- Pt2NiCu5 in P-4m2, manganese-on-copper substitution (site 3 of 6), 10% Mn: vdW-DF2 density of states within about 0.4 eV of the Fermi level 0.678 states/eV per atom, spin polarisation near the Fermi level -6.08 %, net spin moment of the cell 4.593 μB, largest spin moment on one atom 3.569 μB
- In5Ga2P3As4 in Cm, neutral indium vacancy (site 3 of 5), 42-atom cell: AM05 (remark: doubtful: the moment doesn't fit the electron count, so bands are partly filled on this k-mesh) net spin moment of the cell 0.548 μB, largest spin moment on one atom 0.158 μB
- B2 TiRu in Pm-3m, silver-on-titanium substitution, 1 in 16: r²SCAN+SOC substitution energy 3.0 eV
- NiPd7Cu2 in Amm2: r2SCAN (remark: doubtful) volume 14 Å³ per atom
- Zr3Ti3Sn2Si in P-62m, antimony-on-tin substitution, 25% Sb: r2SCAN density of states within about 0.4 eV of the Fermi level 0.505 states/eV per atom
- TiS2 in R3m, 2D slab, 1 layer: rev-vdW-DF2 electron affinity 6.2 eV
- Fe2GaAl in Fm-3m, neutral Al vacancy, 32-atom cell: r2SCAN density of states within about 0.4 eV of the Fermi level 0.751 states/eV per atom, spin polarisation near the Fermi level -52.76 %, largest spin moment on one atom 2.764 μB
- AgCd2InSe4 in I-42m, mercury-on-silver substitution, 1 in 4: r2SCAN calculated widest gap near the Fermi level 0.475 eV, calculated gap between filled and empty levels 0.000 eV